With MACE-MPA-0 (machine-learned potential), we obtain for zinc-blende ZnS an energy relative to the P63mc structure of -3.07 meV/atom.